First-principles data

According to PBEsol, a (001) surface slab of Ta2NbGe4Si2 (~13 Å thick, indexed on the ordered crystal's axes, outermost Ge replaced by V) has a density of electronic states g(E) within roughly 0.2 eV on either side of the Fermi level of 0.915 states/eV per atom, a spin polarisation of the electronic states near the Fermi level of -16.08 % and a maximum local spin moment of 0.628 Bohr magnetons.
At the LDA level, a sheet of TaAsBr in R3m (1 layer) shows a density of electronic states g(E) within roughly 0.2 eV on either side of the Fermi level of 1.031 states/eV per atom.
According to PBE, the (0 1 0) face of ordered In0.5Ga0.5As in No. 8 (4.1 Å thick layer) (remark: doubtful: it includes the strain energy of another functional's geometry) has a surface energy per unit area of 0.39 J/m².
At the rev-vdW-DF2 level, a sheet of Ge2SeTe in P21/m (2 layers) (remark: doubtful: the cells may differ in a second way, such as a distortion that only some of them made, so their differences needn't come from the stated change) shows a calculated minimum vertical band gap of 0.455 eV.
At the PBEsol level, the (11-20) face of CuPt-ordered Ga0.5Al0.5As (16.0 Å thick layer) shows a mean distance to the closest neighbouring atom of 2.451 Å, a film thickness t from the outermost nuclear positions of 14.57 Å and a closest atom–atom distance of 2.428 Å.
According to PBE, the (10-10) face of Li2HfF6 in No. 162 (8.6 Å thick layer) (remark: doubtful: it includes the strain energy of another functional's geometry) has a surface energy per unit area of 0.31 J/m².
According to PET-OMat-S (machine-learned potential), the (11-20) face of HfVN2 in No. 187 (5.3 Å thick layer) has a surface energy per unit area of 1.32 J/m².
At the MACE-MPA-0 (machine-learned potential) level, ReMo2O9 in No. 164 shows an atomic volume of 14.1 Å3/atom.
At the r2SCAN level, WSiC2 in No. 186 shows a lattice parameter a of 3.099 Å and a c-axis lattice parameter of 11.22 Å.
According to rev-vdW-DF2, a two-dimensional (2D) nanosheet of MoSeTe in No. 156 (2-layer) (remark: doubtful) has a CBM depth below vacuum of 4.96 eV.
According to r2SCAN, the (10-10) face of alpha-Zr (5.5 Å thick layer) has a density of electronic states g(E) within roughly 0.4 eV on either side of the Fermi level of 1.667 states/eV per atom.
At the PBEsol level, the (0001) face of α-quartz SiO2 (10.9 Å thick layer) shows a mean distance to the closest neighbouring atom of 1.598 Å, a film thickness t from the outermost nuclear positions of 9.995 Å and a closest atom–atom distance of 1.520 Å.